Computed values

O_N in ZnPbTi4N2 [P-6m2, hexagonal] (with 25% oxygen) was studied in rVV10, where its DOS near E_F (about ±0.4 eV) equals 0.667 states/eV per atom. Within HSE06+BSE, calcium titanate-type MgAl2O4 is found to have an index of refraction at 589 nm (excitons included) of 1.799. Experiment gives MgAl2O4 (spinel, Fd-3m) a refractive index of 1.715 (typical value, natural gem). The (001) facet of InNbO4 [P2/c, monoclinic] (slab thickness = 5.1 Å) was studied in PBEsol, where its surface energy equals 1.15 J/m^2. Y3Si [Pnma, orthorhombic] was studied in r2SCAN+rVV10, where its DOS near E_F (about ±0.4 eV) equals 1.095 states/eV per atom. Within HSE03, the (100) facet of Ba2AgSbO6 [I4/m, tetragonal] (slab thickness = 5.6 Å) (remark: doubtful: it includes the strain energy of another functional's geometry) is found to have a surface energy of 0.84 J/m^2. Within HSE12s, the (110) facet of C49 TiSi2 (slab thickness = 6.8 Å) is found to have a calculated E_gap of 0.00 eV. Experimentally, bulk TiSi2 (C49, Cmcm) has a band gap of 0 eV (metallic, no gap). Within HLE17, the (100) facet of Ag2SiS3 [Cmc21, orthorhombic] (slab thickness = 17.1 Å) is found to have a valence band maximum below the vacuum level of 7.23 eV. Cr5MnRh6 [Cmmm, orthorhombic] was studied in PBEsol (remark: not the ground state; doubtful), where its aggregate compressional wave velocity V_P equals 6.222 km s⁻¹, its S-wave velocity of the polycrystalline material equals 3.717 km s⁻¹ and its Debye temperature derived from elastic moduli equals 525.8 K. The (11-20) surface of Y2BiTe [R-3m] (4.4 Å film) was studied in r2SCAN+D3(BJ)-ATM+SOC, where its work function Φ equals 3.26 eV. P_Si (site 3 of 5) in GeSi5 [Cc, monoclinic] (1 out of 60) was studied in r2SCAN, where its substitution energy E_sub equals 0.30 eV. Li_i⁰ in K4CdCl6 [R-3c, rhombohedral] (44-atom supercell) was studied in DD-RSH-CAM (remark: doubtful), where its net spin magnetization integrated over the cell equals 1 Bohr magnetons and its largest local magnetic moment (spin contribution) equals 0.137 Bohr magnetons. N_O (site 1 of 5) in ordered Cd0.125Zn0.875O [Pmm2, orthorhombic] (1 out of 16) was studied in HSEsol, where its calculated maximum gap around the Fermi energy equals 0.624 eV, its calculated occupied-unoccupied gap equals 0.000 eV, its net spin magnetization integrated over the cell equals 1 Bohr magnetons and its largest local magnetic moment (spin contribution) equals 0.442 Bohr magnetons. The (100) surface of FeCo2Pt [I-4m2] (3.6 Å film) was studied in HSE06, where its net magnetization equals 1.98 μB per atom. Within PET-MAD-S 1.6 (machine-learned potential), Ge_Pt in Pt2Si3 [P63/mmc, hexagonal] (1 out of 12) is found to have a substitution energy E_sub of 2.65 eV. The (11-20) facet of BaHfAs2 [R-3m, rhombohedral] (slab thickness = 8.0 Å) was studied in mBEEF, where its E_vac − E_CBM equals 3.00 eV. A neutral Zr vacancy in Hf2ZrAl [P4/mmm] (32-atom cell, from the pure elements) was studied in PET-OMAD-S (machine-learned potential), where its energy of formation equals 2.23 eV. V_Ir⁰ in IrRh6Zn [P4/mmm, tetragonal] (32-atom supercell) was studied in r2SCAN, where its mean outward NN displacement Δr around the defect equals -0.028 Å and its maximum host-atom displacement equals 0.041 Å. Within rVV10, a two-dimensional (2D) nanosheet of Zr2Sn3Se10 [C2/m, monoclinic] (2-layer slab) is found to have an E_vac − E_CBM of 5.47 eV. cubic perovskite SrFeO3 [Pm-3m, cubic] was studied in PBEsol, where its mean atomic volume equals 10.8 Å3/atom. SrCaNCl [R3m] was studied in LDA (remark: doubtful), where its reciprocal of the direction-averaged inverse hole effective mass equals 2.540 m_e. Within r2SCAN, the (11-20) surface of Mg3Ga [P-6m2] (6.4 Å film) is found to have a DOS near E_F (about ±0.2 eV) of 0.372 states/eV per atom. Mo substituting for Fe (next to 4 Fe and 4 Si) in Fe3Si [Fm-3m] (16.7% Mo) was studied in r2SCAN, where its DOS near E_F (about ±0.4 eV) equals 0.690 states/eV per atom, its near-E_F spin polarization equals -20.65 %, its net spin magnetization integrated over the cell equals 10.73 Bohr magnetons and its largest local magnetic moment (spin contribution) equals 2.484 Bohr magnetons. The (001) facet of K2IrCl2Br4 [C2/m, monoclinic] (slab thickness = 11.7 Å) was studied in WC (remark: doubtful: it includes the strain energy of another functional's geometry), where its surface energy equals 0.06 J/m^2. The (100) facet of YZnRhGe2 [I-4m2, tetragonal] (slab thickness = 8.0 Å) was studied in HSE12s (remark: doubtful), where its work function Φ equals 3.68 eV. Tl3Al2GaSe4Te2 [Cm, monoclinic] was studied in r2SCAN+D3(BJ), where its E_f equals -0.44 eV per atom. ordered Zr0.625Ti0.375N [P4/mmm, tetragonal] was studied in PBEsol, where its elastic stiffness constant C33 equals 592.7 GPa, its elastic stiffness constant C44 equals 135.7 GPa and its ν (Hill average) equals 0.237. Within r2SCAN, v_Sc⁰ in CaScS2 [R-3m, rhombohedral] (relative to the pure elements, supercell of 28 atoms) is found to have an energy of formation of 1.56 eV. Within HSE06, a slab model of the (001) surface of PtPd3Ag2 (slab thickness of about 8 Å, indexed in the ordered cell, Ag atoms nearest the surface replaced with Cu) is found to have a calculated E_gap of 0.00 eV. Within PBEsol, Ca2YZn3 [P4/mmm, tetragonal] is found to have a DOS near E_F (about ±0.2 eV) of 0.726 states/eV per atom, a G_VRH of 26.29 GPa, a Hill Young's modulus E_H of 65.93 GPa, an elastic stiffness constant C11 of 64.72 GPa, an elastic stiffness constant C12 of 36.99 GPa and an elastic stiffness constant C13 of 32.85 GPa. BeCu2SiSe4 [Amm2, orthorhombic] was studied in r2SCAN, where its mean atomic volume equals 19.8 Å3/atom. Within r2SCAN+rVV10, the (0001) facet of MnNi3 [P63/mmc, hexagonal] (slab thickness = 4.0 Å) is found to have a largest local magnetic moment (spin contribution) of 3.933 Bohr magnetons. Cd_Mo in MoP2 [Cmc21, orthorhombic] (1 out of 12) was studied in PBEsol, where its DOS near E_F (about ±0.4 eV) equals 0.241 states/eV per atom.